Computed values

LaYSbBi (R3m, #160) was studied in WC (remark: doubtful: it includes the strain energy of another functional's geometry), where its energy of formation equals -1.12 eV per atom.